Computed values

DFT (PBE) gives alpha-Ti [P63/mmc] (+1.8% shear strain between [0001] and [1-100]) a density of states within about 0.2 eV of the Fermi energy of 1.058 states/eV per atom and an avg. Fermi velocity v_F of 2.729 10⁵ m/s.